## orthorhombic GaInS$_2$ (Pmn2$_1$), -0.8% [010] uniaxial strain
r²SCAN0 results
theoretical E$_g$: 3.73 eV